Computed values

With r2SCAN, we obtain for Cd2BiSbAs2O10 in P1 a hole mass (harmonic mean over directions) of 1.634 m_e, a median energy of the optical transitions of 7.820 eV and an energy of mixing from CdBiAsO5 and CdSbAsO5 in the P-1 structure of -2.356 meV/atom.

With r2SCAN, we obtain for a film with its surfaces parallel to the (111) planes of La6CSb2 (~12 Å thick, indexed on the ordered crystal's axes, outermost La replaced by Gd) a net moment of 2.71 μB/atom.

With HSEsol, we obtain for the (11-20) surface of Nb2W3Mo4 in P-3m1 (6.7 Å film) a calculated band gap of 0.00 eV.

With HSE06, we obtain for the (110) facet of Ga2Si2O7 in C2/m (film 14.5 angstroms in thickness) an electron affinity of 4.04 eV.